With r²SCAN, we obtain for tetragonal La<sub>2</sub>Pt<sub>4</sub>ZnSi<sub>3</sub> (P-4m2) a formation enthalpy of -1.13 eV/atom.
With r2SCAN+U, we obtain for triclinic Zn<sub>2</sub>Cr<sub>5</sub>(PO<sub>4</sub>)<sub>6</sub> (P-1) a formation enthalpy of -2.40 eV/atom.
With r²SCAN, we obtain for monoclinic Ag<sub>2</sub>HgGeS<sub>4</sub> (Pc) a formation enthalpy of -0.30 eV/atom.
With r²SCAN, we obtain for hexagonal FeAl<sub>6</sub>Ge<sub>2</sub> (P-62m) a formation enthalpy of -0.02 eV/atom.
With r²SCAN, we obtain for hexagonal ErV<sub>3</sub>Co<sub>3</sub>Sn<sub>6</sub> (P6mm) a formation enthalpy of -0.15 eV/atom.
Calculations on orthorhombic K<sub>3</sub>InSb<sub>2</sub> (Ibam) with r²SCAN yield a formation enthalpy of -0.59 eV/atom.
Calculations on triclinic Ag<sub>2</sub>InBSe<sub>4</sub> (P1) with r2SCAN+rVV10 yield a formation enthalpy of -0.31 eV/atom.
Calculations on tetragonal SrRhSn<sub>3</sub> (I4mm) with r²SCAN yield a formation enthalpy of -0.59 eV/atom.
Calculations on tetragonal LiNiNbO<sub>4</sub> (P4<sub>3</sub>22) with r2SCAN+U yield a formation enthalpy of -2.37 eV/atom.
Calculations on triclinic SrSnGeO<sub>5</sub> (P-1) with r2SCAN+rVV10 yield a formation enthalpy of -2.36 eV/atom.
With r2SCANh, we obtain for GeMoO4 (I41md) a formation enthalpy of -1.89 eV/atom.
Calculations on Zr3Cu2O (P4132) with r2SCAN+rVV10 yield a formation enthalpy of -0.99 eV/atom.